We ran LDA+SOC on HfPtS4 (space group P3m1) (at the lattice parameters of HfSnS4) and found that its CBM effective mass is 0.62 m₀.
When ordered CdS0.4Se0.4Te0.2 (space group I-4m2) is calculated with PBE+D3(BJ), the CBM effective mass is 0.07 m₀.
We ran PBE on Sr2ZrSi2O8 (space group P4bm) and found that its CBM effective mass is 0.49 m₀.
When MgSiAs2 (space group Pna21) is calculated with AM05, the CBM effective mass is 0.38 m₀.